formula, space group, functional, V/N [Å^3/atom]
cobalt monotelluride (CoTe), No. 216, r²SCAN, 26.2